DFT results

Within r²SCAN+rVV10, zinc-blende cadmium(II) telluride [F-43m, #216] is found to have a calculated least direct gap of 1.18 eV. In the lab, CdTe (F-43m) shows a band gap of 1.44 eV (β, 300 K).
monoclinic barium tungsten nitride (Ba2W2N5) [C2/m, #12] was studied in DFT-r2SCAN, where its formation energy equals -0.92 eV/atom.